Formula  Space group  Case  Method  Remark  Result
the reaction AlH3(N(CH3)3)* → AlH3* + N(CH3)3* on Ir(111) precovered with 1.9 hfac per nm²  -  1.61 nm² cell, hfac: hexafluoroacetylacetonate  harmonic transition-state theory on RPBE//rev-vdW-DF2  it may split as it lands; the barrier may be too high, as the path starts above the reactants' lowest state; only an estimate, as no saddle converged; may be too fast, as any rise to the separated fragments isn't counted; further bonds break past the saddle  decadic logarithm of the forward rate coefficient in s⁻¹ at 200 °C -12.8; decadic logarithm of the forward rate coefficient in s⁻¹ at 300 °C -8.3; decadic logarithm of the forward rate coefficient in s⁻¹ at 400 °C -5.1
bare InP(110)  -  etch step COF2(g) → COF (on 1 P) + F (on 1 In) (COF2 breaking its C-F bond), 1.47 nm² cell  rev-vdW-DF2//r2SCAN+rVV10  not checked against measurements  reaction energy ΔE_r from the isolated reactants to the product -1.02 eV
AlN(10-10), with one NH2 on each top Al and one H on each top N  -  Cl atom (bonded to Ti; one of 4 alike) of intact adsorbed TiCl4, coverage 1.08 per nm²  r2SCAN+rVV10  -  chlorine–titanium bond length 2.24 Å; height above the topmost non-hydrogen atom of the adsorbate-free surface 3.1 Å
MoC  P-6m2  interstitial Na diffusion  PBEsol on r2SCAN geometries  not checked against measurements  barrier to migration parallel to the (001) plane 0.70 eV; barrier to long-range 3D migration 1.47 eV; dissolution energy of Na at the rate-limiting saddle point (reference: bulk sodium) 11.37 eV